gas-phase dissociation α-terpinene → C9H13 (SMILES C[CH]C1=CC=C(C)CC1) + CH3, parent molecule: 1-isopropyl-4-methyl-1,3-cyclohexadiene / PBE0-D3(BJ)//ωB97X-D3(BJ) (remark: not checked against measurements) / bond cleavage energy at 0 K: 2.65 eV
gas-phase dissociation ZrCpBr → ZrCp + Br / B2GP-PLYP-D3(BJ)//ωB97X-D3(BJ) (remark: not checked against measurements; a ground state's spin is unsure) / bond cleavage energy at 0 K: 5.15 eV
gas-phase dissociation OsCp2 → OsCp + Cp / PBE0-D3(BJ)//ωB97X-D3(BJ) (remark: not checked against measurements; a structure keeps a stray imaginary mode) / bond cleavage energy at 0 K: 6.66 eV
cleavage of the RhCl2–OH bond in gas-phase RhCl2(OH) / CCSD(T)//ωB97X-D3(BJ) (remark: not checked against measurements; some of this molecule's thresholds have a large triples correction; a ground state's spin is unsure) / bond cleavage energy at 0 K: 2.30 eV
cleavage of the Al(NCO)2–NCO bond in gas-phase Al(NCO)3 / B2GP-PLYP-D3(BJ)//ωB97X-D3(BJ) (remark: not checked against measurements) / bond cleavage energy at 0 K: 5.41 eV
BF2(OH) → BF(OH) + F (gas phase) / CCSD(T)//ωB97X-D3(BJ) (remark: not checked against measurements) / bond cleavage energy at 0 K: 7.27 eV
the gas-phase dissociation Si2H5(NiPr2) → SiH2(NiPr2) + SiH3, parent molecule: (diisopropylamino)disilane / r2SCAN-D4//ωB97X-D3(BJ) (remark: not checked against measurements) / bond cleavage energy at 0 K: 2.88 eV
PdO2 → PdO + O (gas phase) / r2SCAN-D4//ωB97X-D3(BJ) (remark: not checked against measurements; a ground state's spin is unsure) / bond cleavage energy at 0 K: 3.27 eV
the gas-phase dissociation Mg(SH)2 → Mg(SH) + SH / r2SCAN-D4//ωB97X-D3(BJ) (remark: not checked against measurements) / bond cleavage energy at 0 K: 3.45 eV
gas-phase dissociation SiCl4(NHMe2) → SiCl4 + HNMe2 / ωB97M-V//ωB97X-D3(BJ) (remark: not checked against measurements) / bond cleavage energy at 0 K: 0.18 eV
the gas-phase dissociation HCOOH → HCO + OH, parent molecule: formic acid / CCSD(T)//ωB97X-D3(BJ) (remark: not checked against measurements) / bond cleavage energy at 0 K: 4.61 eV
gas-phase dissociation SnMe3(OCH2CF3) → SnMe2(OCH2CF3) + CH3 / PBE0-D3(BJ)//ωB97X-D3(BJ) (remark: not checked against measurements) / bond cleavage energy at 0 K: 2.86 eV
gas-phase dissociation Ga(vinyl) → Ga + C2H3 / B2GP-PLYP-D3(BJ)//ωB97X-D3(BJ) (remark: not checked against measurements) / bond cleavage energy at 0 K: 3.08 eV
AsOBr → AsO + Br (gas phase) / PBE0-D3(BJ)//ωB97X-D3(BJ) (remark: not checked against measurements) / bond cleavage energy at 0 K: 2.94 eV
InHF → InH + F (gas phase) / B2GP-PLYP-D3(BJ)//ωB97X-D3(BJ) (remark: not checked against measurements) / bond cleavage energy at 0 K: 3.55 eV
gas-phase dissociation SiF(OEt) → SiF + OEt / PBE0-D3(BJ)//ωB97X-D3(BJ) (remark: not checked against measurements; a structure keeps a stray imaginary mode) / bond cleavage energy at 0 K: 4.71 eV
the gas-phase dissociation CF2BrCF2Br → CF2BrCF2 + Br, parent molecule: 1,2-dibromotetrafluoroethane / ωB97M-V//ωB97X-D3(BJ) (remark: not checked against measurements) / bond cleavage energy at 0 K: 2.82 eV
the gas-phase dissociation Mg(SiH3)Cl → MgCl + SiH3 / B2GP-PLYP-D3(BJ)//ωB97X-D3(BJ) (remark: not checked against measurements) / bond cleavage energy at 0 K: 2.47 eV
gas-phase dissociation NsBu2 → CH3CHNCH(CH3)CH2CH3 + C2H5, parent molecule: di-sec-butylaminyl radical / ωB97M-V//ωB97X-D3(BJ) (remark: not checked against measurements) / bond cleavage energy at 0 K: 0.76 eV
gas-phase dissociation BMe(PH3) → B(PH3) + CH3 / r2SCAN-D4//ωB97X-D3(BJ) (remark: not checked against measurements; a ground state's spin is unsure) / bond cleavage energy at 0 K: 3.81 eV
gas-phase dissociation GaF3(NHMe2) → GaF2(NHMe2) + F / PBE0-D3(BJ)//ωB97X-D3(BJ) (remark: not checked against measurements) / bond cleavage energy at 0 K: 5.52 eV
gas-phase dissociation ZnMe(nBu) → ZnMe + nBu / CCSD(T)//ωB97X-D3(BJ) (remark: not checked against measurements) / bond cleavage energy at 0 K: 3.09 eV
cleavage of the InH2–NiPr2 bond in gas-phase InH2(NiPr2) / r2SCAN-D4//ωB97X-D3(BJ) (remark: not checked against measurements) / bond cleavage energy at 0 K: 2.41 eV
the gas-phase dissociation W(CF3)Cl5 → W(CF3)Cl4 + Cl / r2SCAN-D4//ωB97X-D3(BJ) (remark: not checked against measurements) / bond cleavage energy at 0 K: 2.48 eV
cleavage of the MoCl2–CO bond in gas-phase MoCl2(CO) / PBE0-D3(BJ)//ωB97X-D3(BJ) (remark: not checked against measurements; a ground state's spin is unsure) / bond cleavage energy at 0 K: 1.21 eV
the gas-phase dissociation SiHFCl2 → SiHCl2 + F / PBE0-D3(BJ)//ωB97X-D3(BJ) (remark: not checked against measurements) / bond cleavage energy at 0 K: 6.37 eV
cleavage of the MoH(CO)4–CO bond in gas-phase MoH(CO)5 / B2GP-PLYP-D3(BJ)//ωB97X-D3(BJ) (remark: not checked against measurements) / bond cleavage energy at 0 K: 1.53 eV
AsBr3 → AsBr2 + Br (gas phase) / PBE0-D3(BJ)//ωB97X-D3(BJ) (remark: not checked against measurements) / bond cleavage energy at 0 K: 2.57 eV
the gas-phase dissociation InMe(NMe2)2 → InMe(NMe2) + NMe2 / PBE0-D3(BJ)//ωB97X-D3(BJ) (remark: not checked against measurements) / bond cleavage energy at 0 K: 2.32 eV
IF7 → IF6 + F (gas phase) / ωB97M-V//ωB97X-D3(BJ) (remark: not checked against measurements; unsure, as CCSD(T) disagrees) / bond cleavage energy at 0 K: 1.50 eV
bond scission in a free Ga(O2CH) molecule yielding Ga and O2CH / PBE0-D3(BJ)//ωB97X-D3(BJ) (remark: not checked against measurements) / bond cleavage energy at 0 K: 4.61 eV
gas-phase dissociation CH2=CMeCOOMe → CH3OC(O)CCH2 + CH3, parent molecule: methyl methacrylate / r2SCAN-D4//ωB97X-D3(BJ) (remark: not checked against measurements) / bond cleavage energy at 0 K: 3.95 eV